Calculated properties

r2SCAN gives an extra W atom in amorphous W64B20N16 (relaxed from the largest voids, mean over sites) (remark: a learned potential made the glass) a net Bader charge on W in the relaxed resting position of 0.70 e, a volume enclosed by the zero-flux surfaces around W at its equilibrium site of 13.9 Å3, a local moment on the W atom at its resting site of 0 μB and a d_min(W–X) at rest, X = any neighbouring atom of 2.03 Å. r2SCAN gives cleavage through a sheet of W on Ti sites in the (100) plane of TiN in Fm-3m (2.79 W per nm² or 1 per 4 primitive cells of the plane, neutral cell, cut between atomic planes 2.12 Å apart, with Ti and N outermost on both sides, with W in the crystal before cleaving) a Bader charge on W of 1.70 e, a shortest tungsten-nitrogen distance of 2.148 Å and a sheet-normal dilatation of 0.04 Å. r²SCAN on r²SCAN+rVV10 geometries predicts that a surface W atom (bonded to 10 W, and to C of the adsorbate; level with the adsorbate-free surface's top heavy atom) beside the adsorbed product of the step AlMe2(OiPr) → AlMe(OiPr)* + Me* on bare W(110) (coverage 0.88 per nm²) (remark: the product may have lower forms) has a Bader charge on W in the ground state of 0.21 e and a Q_Bader of W (final state, incl. core-hole charge) of -0.37 e. r2SCAN predicts that W on Si's site in NiSi2 in Fm-3m has a Bader charge on W of 0.61 e, an atomic magnetic moment of tungsten of 0 μB, a relaxation volume of 4.1 Å3, a shortest tungsten-nickel distance of 2.47 Å and a shortest tungsten-silicon distance of 2.64 Å. r2SCAN gives a complex of a Ca-on-Hf substitution and a W-on-Hf substitution (CaHf–WHf) in monoclinic HfO2 in P21/c (charge 0, atom: W with 7 O at 1.83 to 2.23 Å, part of the defect) a ground-state Bader charge of W of 3.03 e. r²SCAN on r²SCAN+rVV10 geometries predicts that a W atom (in Cl4W; bonded to 4 Cl, and to 4 Cu of the surface) of the adsorbed product of the step WCl5 → WCl4* + Cl* on adsorbate-free Cu(111) (at a coverage of 1.14/nm²) (remark: may be in another magnetic state; the product may have lower forms) has a Bader charge on W in the ground state of 1.47 e, a Q_Bader of W (final state, incl. core-hole charge) of 1.10 e, a ground-state spin moment on the tungsten atom of -0.01 μB, a local spin moment of W in the presence of the core hole of 1.80 μB and an extra electrons in the adsorbate's Bader volumes with the core hole relative to the ground state (overestimate of charge transfer) of 1.22. r2SCAN gives a complex of a Cl-on-Se substitution and a Mo-on-W substitution (ClSe–MoW) in 2H-WSe2 in P63/mmc (2H polytype, experimental lattice constants, charge state +1) a q_Bader(W) for one atom 4.2 Å from the defect center of 1.09 e and a mean Bader charge on 2 Se atoms at 4.8 Å from the defect centre of -0.51 e. r2SCAN predicts that the W_Al-O_i pair in CuAl2 in I4/mcm (θ structure, 96-site cell, d = 3.59 Å, 1 host atom neighbouring both, O with 4 Al neighbours) (remark: leaves out electrons at density maxima between the atoms) has a Bader charge on W of -1.07 e and a Bader charge on O of -1.82 e. r2SCAN predicts that vacancy-mediated W diffusion in MoP in P-6m2 (substitutional on the Mo site, paired with V_Mo) (remark: a structure wasn't relaxed in its final electronic state) has a Bader charge on W at the saddle point of 0.98 e, a local magnetic moment on W in the transition state of 0 μB, a saddle-point relaxation volume of 3.2 Å3, a minimum W-P distance at the transition state of 2.29 Å and a minimum W-Mo distance at the transition state of 2.63 Å. r2SCAN gives a W atom (bonded to 2 O at 2.08 to 2.09 Å and 7 W at 2.66 to 3.47 Å; 2.8 Å from the defect's centre; in the electrode's outer plane that the polarization points towards) at F on O's site (2.4 Å into the orthorhombic Hf0.5Zr0.5O2 from the electrode's outer plane that the polarization points towards) in a stack of W(001)/o-Hf0.5Zr0.5O2/W(001) capacitor with an excess of 6.0 O/nm² (remark: one small model of the interface; the stack has a lower, rebuilt form) a Bader charge on W in the ground state of 0.78 e. r2SCAN predicts that vacancy-mediated W diffusion in IrSi in Pnma (at an Ir lattice site with a paired Ir vacancy, cell axes ordered b < a < c) has a Bader charge on W at the saddle point of 0.38 e, a local magnetic moment on W in the transition state of 1.08 μB, a saddle-point relaxation volume of 6.3 Å3, a minimum W-Si distance at the transition state of 2.32 Å and a minimum W-Ir distance at the transition state of 2.75 Å. r²SCAN on r²SCAN+rVV10 geometries gives a W atom (in C4O4W; bonded to 4 C, and to 2 Ta of the surface) of the adsorbed product of the step W(CO)5* → W(CO)4* + CO* (earlier: W(CO)6 dissociates at its bond to CO) on adsorbate-free Ta(110) (at a coverage of 0.81/nm²) (remark: the product may have lower forms) a Bader charge on W in the ground state of 1.14 e, a Q_Bader of W (final state, incl. core-hole charge) of 0.71 e and an extra electrons in the adsorbate's Bader volumes with the core hole relative to the ground state (overestimate of charge transfer) of 1.07.